DFT results

## InGaZnO₄ with an amorphous structure, O atom (bonded to 3 In and 1 Zn; 2.72 Å from the defect) at an O vacancy holding two H (charge +2; as one H on metal and a hydroxyl; the missing O was bonded to 3 In and 1 Ga; nearest metals In at 2.1 Å, In at 2.2 Å, Ga at 2.3 Å, In at 2.4 Å and Ga at 3.4 Å)
LAK on r2SCAN geometries results
remark: such values missed their lab check; a learned potential made the glass
quadrupole coupling C_Q of ¹⁷O: 4.32 MHz

## amorphous In-Ga-Zn oxide (In:Ga:Zn = 4:2:3), O atom (bonded to 2 In and 1 Ga; 2.86 Å from the defect) at interstitial H (charge +1; as a hydroxyl; nearest metals Ga at 2.4 Å, In at 2.7 Å, Ga at 2.8 Å, In at 2.8 Å and In at 2.8 Å)
LAK on r2SCAN geometries results
remark: such values missed their lab check; a learned potential made the glass
quadrupole coupling C_Q of ¹⁷O: 4.43 MHz

## amorphous oxide of Ga and Zn in the atomic ratio 1:1, O atom (bonded to 1 Ga and 3 Zn; to 1 Ga and 2 Zn without the defect; 3.38 Å from the defect) at an O vacancy (charge 0; the missing O was bonded to 1 Ga and 3 Zn; nearest metals Ga at 1.6 Å, Zn at 1.8 Å, Zn at 2.5 Å, Zn at 2.7 Å and Ga at 3.6 Å)
HSE06 on r2SCAN geometries results
remark: such values missed their lab check; a learned potential made the glass
quadrupole coupling C_Q of ¹⁷O: 2.79 MHz

## amorphous In-Ga-Zn oxide (In:Ga:Zn = 1:1:2), O atom (bonded to 2 In and 2 Zn; 2.92 Å from the defect) at interstitial H (charge -1; as a hydroxyl; nearest metals Zn at 2.5 Å, Zn at 2.5 Å, Zn at 2.6 Å, Ga at 2.7 Å and In at 2.8 Å)
DFT-r2SCAN results
remark: such values missed their lab check; a learned potential made the glass; metals trap two of the electrons, and in HSE06 such forms are almost never as stable as charge +1; includes a lasting rearrangement of the glass
quadrupole coupling C_Q of ¹⁷O: 4.01 MHz
field-gradient asymmetry η: 0.48

## amorphous In-Ga-Zn-O (In:Ga:Zn = 2:1:1), O atom (bonded to 2 In and 2 Zn at 1.99 to 2.18 Å), pristine, quenched model 5
DFT-r2SCAN results
remark: such values missed their lab check; a learned potential made the glass
quadrupole coupling C_Q of ¹⁷O: -1.61 MHz
field-gradient asymmetry η: 0.54

## amorphous In-Ga-Zn oxide (In:Ga:Zn = 1:1:4), O atom (bonded to 1 In and 3 Zn; 3.04 Å from the defect) at an O vacancy (charge 0; the missing O was bonded to 4 Zn; nearest metals Zn at 1.7 Å, Zn at 1.9 Å, Zn at 1.9 Å, Zn at 3.0 Å and In at 3.4 Å)
HSE06 on r2SCAN geometries results
remark: such values missed their lab check; a learned potential made the glass
quadrupole coupling C_Q of ¹⁷O: 3.64 MHz

## amorphous In-Ga-Zn oxide (In:Ga:Zn = 2:2:1), O atom (bonded to 2 In and 1 Ga; 3.41 Å from the defect) at interstitial H (charge -1; as a hydroxyl; nearest metals Ga at 2.4 Å, Zn at 2.4 Å, Ga at 2.6 Å, In at 2.8 Å and Zn at 2.9 Å)
DFT-r2SCAN results
remark: such values missed their lab check; a learned potential made the glass; it may ionize in a larger cell; metals trap two of the electrons, and in HSE06 such forms are almost never as stable as charge +1
quadrupole coupling C_Q of ¹⁷O: 5.34 MHz
field-gradient asymmetry η: 0.24

## amorphous In-Ga-Zn-O (In:Ga:Zn = 3:1:2), O atom (bonded to 3 In and 1 Zn at 1.92 to 2.23 Å), pristine, quenched model 1
HSE06 on r2SCAN geometries results
remark: such values missed their lab check; a learned potential made the glass; the sign means little, as η is near 1
quadrupole coupling C_Q of ¹⁷O: -1.51 MHz

## In₂O₃ with an amorphous structure, O atom (bonded to 4 In; 3.05 Å from the defect) at interstitial H (charge -1; as H on metal; nearest metals In at 1.9 Å, In at 2.0 Å, In at 2.9 Å, In at 3.0 Å and In at 3.2 Å)
LAK on r2SCAN geometries results
remark: such values missed their lab check; a learned potential made the glass; usually not the lowest form at this charge
quadrupole coupling C_Q of ¹⁷O: -3.11 MHz

## amorphous In-Ga-Zn-O (In:Ga:Zn = 2:1:2), O atom (bonded to 1 In, 1 Ga and 1 Zn; to 2 In, 1 Ga and 1 Zn without the defect; 1.97 Å from the defect) at an O vacancy (charge +2; the missing O was bonded to 1 Ga and 3 Zn; nearest metals Ga at 1.8 Å, Zn at 2.0 Å, Zn at 2.2 Å, Zn at 2.7 Å and In at 3.6 Å)
LAK on r2SCAN geometries results
remark: such values missed their lab check; a learned potential made the glass
quadrupole coupling C_Q of ¹⁷O: 4.10 MHz